First-principles data

[r2SCAN] InGaZnO4 (amorphous, quench rate = 3 K/ps), O atom (bonded to 1 In, 1 Ga and 1 Zn; 3.18 Å from the defect) at an O vacancy holding one H (charge +1; as H on metal; the missing O was bonded to 3 In and 1 Zn; nearest metals In at 2.1 Å, In at 2.1 Å, In at 2.5 Å, Zn at 2.7 Å and Ga at 3.1 Å) (remark: such values missed their lab check; a learned potential made the glass): C_Q (e²qQ/h) of ¹⁷O = 4.47 MHz, EFG asymmetry parameter η = 0.34